compound; system; method; remark; result
Ni_Ti in the outermost plane of the mixed Si/Ti-terminated C54-TiSi2(131) surface; lattice constants ordered a < b < c; RPBE on rescaled rev-vdW-DF2 geometries; the same calculation in rev-vdW-DF2 missed its lab check on pure metals; "substitutional formation energy referenced to ferromagnetic solid Ni and to solid Ti -0.03 eV; E_segr from a like site at 4.6 Å depth to this site (negative if exothermic) -1.65 eV"
amorphous Ir45Ta55 with one Ta atom replaced by Bi; unweighted average over sites; RPBE on r2SCAN geometries; "not checked against measurements; a learned potential made the glass; only 2 sites gave a value"; substitution energy with bulk Bi and bulk Ta as reference states 2.64 eV
substitutional Ir impurity at a lattice site 1.8 Å beneath the (100) surface of Rh; -; rev-vdW-DF2; this method missed its lab check on pure metals; "substitution energy E_sub (Ir on the Rh site, elemental solid reference states) -0.10 eV; E_segr from a like site at 3.7 Å depth to this site (negative if exothermic) -0.03 eV"
amorphous Cu50Zr50 with one Cu atom replaced by Ga; unweighted average over sites; RPBE on r2SCAN geometries; "not checked against measurements; a learned potential made the glass"; substitution energy with bulk Ga and bulk Cu as reference states -0.69 eV